First-principles data

Mo at the Σ5 (310)[001] symmetric tilt grain boundary in fcc Cu, taking the place of copper atoms, 2.47 solute atoms per square nanometre; DFT-LDA (remark: the functionals differ on the solute's moment); magnetic moment of the Mo solute 0.00 μB